Calculated properties

Formula  Symmetry  Case  Theory  Result
tetragonal silicon(IV) sulfide  -  +1% [100] uniaxial strain  DFT (PBEsol)  E_strain 0.212 meV atom⁻¹; axial stress under uniaxial loading (tensile positive) 0.322 GPa
BaAsF  #63  biaxially strained by -2% in the (001) plane  SG4  E_strain 6.818 meV atom⁻¹; average in-plane stress (σ_xx + σ_yy)/2 (tensile > 0) -2.239 GPa
ZnGa2GeN4  I-42m  +3% biaxial strain in the (001) plane  r2SCAN meta-GGA  E_strain 15.00 meV atom⁻¹; average in-plane stress (σ_xx + σ_yy)/2 (tensile > 0) 6.875 GPa
SiSn  #187  biaxially strained by +1% in the (0001) plane  WC  E_strain 2.377 meV atom⁻¹; average in-plane stress (σ_xx + σ_yy)/2 (tensile > 0) 1.373 GPa
In₅As₄Sb  #160  +1.5% [112̄0] uniaxial strain  r2SCAN meta-GGA  E_strain 1.293 meV atom⁻¹; axial stress under uniaxial loading (tensile positive) 0.994 GPa
Ag₂CdSiS₄  #31  biaxially strained by -0.8% in the (010) plane  r2SCAN meta-GGA  E_strain 0.605 meV atom⁻¹; average in-plane stress (σ_xx + σ_yy)/2 (tensile > 0) -0.554 GPa
CaPd₂AsP₃  #44  (001)-plane biaxial strain: +2.4%, cell clamped out of plane  DFT (PBEsol)  E_strain 15.49 meV atom⁻¹; average in-plane stress (σ_xx + σ_yy)/2 (tensile > 0) 4.984 GPa
RbPtO₆I  #149  biaxially strained by +1.6% in the (112̄0) plane  DFT (PBEsol)  E_strain 2.381 meV atom⁻¹; average in-plane stress (σ_xx + σ_yy)/2 (tensile > 0) 1.423 GPa